{"formula": "LuGa2AlO6", "sg": "R3", "case": "R3 chemical order, 23% hetero-pairs", "xc": "PBE+D3", "remark": "doubtful: it includes the strain energy of another functional's geometry", "energy per atom referenced to the R3-ordered phase with 46% unlike pairs [meV atom⁻¹]": -1.889}
{"formula": "AlBP2", "sg": "P3m1", "case": "+2% isotropic strain within the (0001) plane", "xc": "PET-OMat-S (machine-learned potential)", "E_strain [meV atom⁻¹]": 8.252, "mean in-plane stress σ_∥ (positive = tensile) [GPa]": 3.975}